| formula | symmetry | case | functional | remark | electron effective mass m* [m_e] |
|---|---|---|---|---|---|
| Cu2STeTl2 | #38 | - | MGGAC | - | 0.25 |
| Ge3Se2SnTe2 | #99 | - | r2SCAN | - | 0.21 |
| Ge3MnSSe3 | #8 | - | PBEsol+U | not the ground state; doubtful: the gap is so narrow that the bands may be inverted | 0.16 |
| C14H12N2O4 | P-1 | at 3 GPa | GLLB-SC | doubtful | 4.43 |
| brannerite-type O6V2Zn | - | uniaxial strain ε = +1% along [001] | vdW-DF-cx | - | 1.70 |
| HfO6Pb2Zr | #225 | - | AM05 | - | 0.27 |
| Pb3S5Zn2 | #139 | - | TASK | doubtful | 0.28 |
| Cs3HO4S | #215 | - | r2SCAN | - | 0.53 |
| F6PdTl2 | #164 | - | r2SCAN | - | 3.32 |
| AlAs3In4Sb2 | #44 | - | HSE06 | - | 0.04 |
| Cu2InAlS2Se2 | P1 | at 4.5 GPa | r2SCAN | - | 0.17 |
| cotunnite (Cl2Pb) | - | - | HSE06 | - | 0.90 |
| Pb5SSe3Te | #107 | - | PBEsol | doubtful: the gap is so narrow that the bands may be inverted | 0.49 |
| Cd4STe3 | #215 | fixed Hg4STe3 cell | LDA | - | 0.05 |
| C8H26Al2N4 | #2 | at 1.5 GPa | rVV10 | - | 1.08 |
| F2H2OV2 | #15 | shear strain of +2.4% between the [010] and [001] directions | HSE06 | doubtful | 2.85 |
| B2Ge2H12N2 | #14 | - | SCAN | - | 0.74 |
| HfZrO4 | P4/nmm | - | r2SCAN | - | 0.98 |
| SSe2TeZn4 | #121 | - | PBEsol | - | 0.10 |
| Be2CaF8Na2 | #166 | - | PBEsol | - | 0.59 |
| Bi4SiTe7 | #164 | - | r²SCAN+rVV10 | - | 0.15 |
| CsHgInF6 | P312 | - | LDA | - | 0.70 |
| AlGa7Se5Te3 | #156 | (0001) in-plane biaxial strain of -1.5% | rev-vdW-DF2 | doubtful | 0.10 |
| C11H8BrN3O | #2 | - | r²SCAN+D3(BJ) | doubtful | 3.07 |